Simulation summary

transition-state theory on optB88-vdW//r2SCAN+rVV10 (no better than guessing on published processes) predicts that the initial uptake of WCl5 after the inhibitor bis(dimethylamino)dimethylsilane (100 Pa; a layer with a one-molecule gap in each cell wherever it stays) on clean (110) surface of tungsten in comparison with amorphous SiO2 bearing 4.1 OH per square nanometer (precursor pressure of 10 Pa) (remark: r2SCAN+rVV10 missed its lab check on sticking probabilities; first steps on ideal surfaces, not a film's selectivity; one patch of a glass that a learned potential made; the slab has a lower form; this approach missed its lab check on selectivity; uptake on W(110) may be too high) has a log10 of the W(110)/SiO2 uptake rate ratio at 250 °C of 3.9.